a calculation of effective masses (r²SCAN on HSE06's structure, without spin-orbit coupling) run on CaMgZnP2 (space group P3m1) finished: averaged hole mass from the r2SCAN meta-GGA = 0.53 m₀, DOS effective mass of electrons m_de = 1.49 m₀, m*_e along the lightest axis = 0.28 m₀, maximum directional electron effective mass = 2.15 m₀, splitting between the lowest and next conduction bands at the conduction band minimum = 1.81 eV, hole DOS mass = 1.03 m₀
a calculation of effective masses (r²SCAN on HSE06's structure, without spin-orbit coupling) run on Pb2ZrTiO6 (space group P4mm) finished: averaged hole mass from the r2SCAN meta-GGA = 0.60 m₀, DOS effective mass of electrons m_de = 2.16 m₀, m*_e along the lightest axis = 0.67 m₀, splitting between the lowest and next conduction bands at the conduction band minimum = 1.56 eV, hole DOS mass = 1.06 m₀, m_h* along the lightest direction = 0.47 m₀
a calculation of effective masses (r²SCAN on HSE06's structure, without spin-orbit coupling) run on Pb2InNbO6 (space group Amm2) finished: averaged hole mass from the r2SCAN meta-GGA = 0.81 m₀, DOS effective mass of electrons m_de = 1.05 m₀, m*_e along the lightest axis = 0.64 m₀, maximum directional electron effective mass = 1.65 m₀, splitting between the lowest and next conduction bands at the conduction band minimum = 0.51 eV, hole DOS mass = 0.88 m₀
a calculation of effective masses (r²SCAN on HSE06's structure, without spin-orbit coupling) run on TlSbO3 (space group R-3) finished: averaged hole mass from the r2SCAN meta-GGA = 1.04 m₀, DOS effective mass of electrons m_de = 0.50 m₀, m*_e along the lightest axis = 0.47 m₀, maximum directional electron effective mass = 0.64 m₀, splitting between the lowest and next conduction bands at the conduction band minimum = 2.70 eV, hole DOS mass = 1.64 m₀
a calculation of effective masses (r²SCAN on HSE06's structure, without spin-orbit coupling) run on ScGa2N3 (space group Cmc21) finished: averaged hole mass from the r2SCAN meta-GGA = 4.24 m₀, DOS effective mass of electrons m_de = 0.61 m₀, m*_e along the lightest axis = 0.45 m₀, maximum directional electron effective mass = 1.07 m₀, splitting between the lowest and next conduction bands at the conduction band minimum = 0.24 eV, hole DOS mass = 6.51 m₀
a calculation of effective masses (r²SCAN on HSE06's structure, without spin-orbit coupling) run on Li2BeSbH (space group R3m) finished: averaged hole mass from the r2SCAN meta-GGA = 0.43 m₀, DOS effective mass of electrons m_de = 1.18 m₀, m*_e along the lightest axis = 0.36 m₀, maximum directional electron effective mass = 0.56 m₀, splitting between the lowest and next conduction bands at the conduction band minimum = 1.01 eV, hole DOS mass = 2.62 m₀
a calculation of effective masses (r²SCAN on HSE06+D3's structure, without spin-orbit coupling) run on Rb2AgBiCl6 (space group Fm-3m) finished: averaged hole mass from the r2SCAN meta-GGA = 0.45 m₀, DOS effective mass of electrons m_de = 0.97 m₀, m*_e along the lightest axis = 0.39 m₀, maximum directional electron effective mass = 0.39 m₀, splitting between the lowest and next conduction bands at the conduction band minimum = 2.08 eV, hole DOS mass = 1.14 m₀
a calculation of effective masses (r²SCAN on HSE06's structure, without spin-orbit coupling) run on BiCuW2O8 (space group P-1) finished: averaged hole mass from the r2SCAN meta-GGA = 5.56 m₀, DOS effective mass of electrons m_de = 3.26 m₀, m*_e along the lightest axis = 0.91 m₀, maximum directional electron effective mass = 3.00 m₀, splitting between the lowest and next conduction bands at the conduction band minimum = 0.63 eV, hole DOS mass = 6.69 m₀